Calculated properties

Crystal  Symmetry  Case  Method  Remark  Result
orthorhombic GaAlBN$_3$  Imm2  -  PET-MAD-S 1.6 (machine-learned potential)  without LO-TO splitting  maximum zone-center phonon frequency (no LO-TO splitting) 990 1/cm
MgCu2SnS4  I-42m  -  DFT-HSE06  -  a-axis length 5.550 Å; cell parameter along the c axis 10.86 Å; density 3.954 g cm⁻³; average nearest-neighbor distance ⟨d$_{NN}$⟩ 2.363 Å; average distance d$_{avg}$ from Cu to the 4 nearest atoms 2.338 Å
SrPt2Hg3  P6/mmm  +3.38% shear strain between [0001] and [11-20]  DFT-PBEsol  -  frequency of the lowest Γ-point optical mode (negative values denote imaginary frequencies) 20.02 1/cm
rhombohedral Ga$_2$Al$_5$P$_4$Bi$_3$  R3m  -  PET-MAD-S 1.6 (machine-learned potential)  -  elastic modulus C$_{44}$ 29.47 GPa; ν$_H$ 0.271; longitudinal wave speed c$_L$ in a polycrystal 4.587 km s⁻¹; polycrystalline transverse sound velocity 2.569 km s⁻¹; θ$_D$^el 291.1 K
YCoAl2  Cmcm  on the lattice of YCoIn2  DFT-r2SCAN  -  frequency of the lowest Γ-point optical mode (negative values denote imaginary frequencies) 85.05 1/cm
trigonal Li$_2$GeF$_6$  P-31m  -  RS-DDH  -  calculated smallest direct gap 11.78 eV
Ag2FeVS4  Amm2  -  DFT-HSE06  not the ground state  average volume per atom 21.8 Å^3/atom
tetragonal In$_3$Sn  I4/mmm  -  BEEF-vdW  -  mean magnitude of the group velocity on the Fermi surface 10.90 10⁵ m/s
Rb3P  P63/mmc  -  DFT-r2SCAN  -  E$_{form}$ -0.28 eV/atom
wurtzite GaP  P6$_3$mc  (10-10) biaxial strain, ε = +1.2%  DFT-PBEsol  -  strain energy 2.909 meV/atom; mean in-plane normal stress in the tension-positive convention 2.154 GPa
hexagonal Hf$_2$TiMnAl$_3$  P6mm  +2% [11-20] uniaxial strain  DFT-r2SCAN  doubtful  a-axis length 5.228 Å; cell parameter along the c axis 5.108 Å; density 7.336 g cm⁻³; average nearest-neighbor distance ⟨d$_{NN}$⟩ 2.666 Å; d$_{min}$(Hf–first shell) 2.954 Å; maximum first-shell bond length around hafnium 3.322 Å
hexagonal TiAs  P-6m2  (0001) biaxial strain, ε = -2%  DFT-r2SCAN  -  net magnetic moment μ 0.44 μB per atom
orthorhombic Sm$_6$Zn$_2$CuAl$_3$  Cmmm  -  PET-OMat-S (machine-learned potential)  -  polycrystalline transverse sound velocity 1.879 km s⁻¹; θ$_D$^el 216.4 K
rhombohedral SrNiF$_6$  R-3m  at p = 8 GPa  DFT-PBEsol  -  frequency of the lowest Γ-point optical mode (negative values denote imaginary frequencies) -87.32 1/cm
tetragonal LaAgGa$_2$Al  I-4m2  -  BEEF-vdW  -  average volume per atom 21.1 Å^3/atom
tetragonal Pt$_3$RhCu$_2$Al$_6$  I4mm  (001) biaxial strain, ε = +2%  DFT-r2SCAN  -  frequency of the lowest Γ-point optical mode (negative values denote imaginary frequencies) 30.70 1/cm
BaCaCu2Si2  P-3m1  -  HISS  -  calculated E$_{gap}$ 0.00 eV
tetragonal Ba$_2$Lu$_2$O$_5$  P4/mmm  (001) biaxial strain, ε = -1.5%  MACE-MPA-0 (machine-learned potential)  -  average volume per atom 17.3 Å^3/atom
cubic HfTaMo$_2$  Fm-3m  -  PBEsol+DMFT  -  largest screened d-shell local moment in the paramagnetic phase 0.164 μ_B; max. instantaneous d moment 1.760 μ_B; quasiparticle mass renormalization 1.102
rhombohedral AgIn$_2$BiI$_6$  R3  -  AM05  -  electron effective mass m* 0.44 m_0
orthorhombic LaPdZn$_2$Al  Imm2  -  r²SCAN+D3(BJ)  -  density of states within about 0.2 eV of the Fermi energy 0.660 states/eV per atom
tetragonal Rb$_2$AlH$_5$  P4/mmm  same cell size and shape as Cs$_2$AlH$_5$  DFT-PBEsol  without LO-TO splitting  maximum zone-center phonon frequency (no LO-TO splitting) 1422 1/cm
HfZrV10  C2/m  +1.6% biaxial strain in the (001) plane, other dimensions held  DFT-r2SCAN  -  frequency of the lowest Γ-point optical mode (negative values denote imaginary frequencies) -122.9 1/cm
Na2ScInBr6  R3  -  DFT-HSE06  -  calculated E$_{gap}$ 3.35 eV
triclinic CuPS$_4$  P-1  -  DFT (LDA)  -  electron effective mass m* 0.54 m_0
Sc2HfAu2  P-3m1  -  BLYP  -  average volume per atom 23.0 Å^3/atom
mohite (Cu$_2$SnS$_3$)  -  at p = 6 GPa  DFT-r2SCAN  -  frequency of the lowest Γ-point optical mode (negative values denote imaginary frequencies) 49.88 1/cm
triclinic In$_2$Ga$_4$NP$_4$As  P1  (100) biaxial strain, ε = -1%  DFT-r2SCAN  -  average volume per atom 20.3 Å^3/atom
orthorhombic CsRbNa$_2$Zr$_2$O$_6$  Amm2  -  PBE0-1/3+SOC  -  calculated E$_{gap}$ 6.84 eV
trigonal Zr$_2$TaSiC$_4$  P3m1  -  DFT-PBEsol  -  average volume per atom 14.0 Å^3/atom
tetragonal LaCu$_2$SiAs  I4mm  -  DFT-HSE06  -  density of states within about 0.2 eV of the Fermi energy 0.184 states/eV per atom
RuCoNi2Si8  P4/mmm  -  DFT-HSE06  -  bulk elastic modulus 189 GPa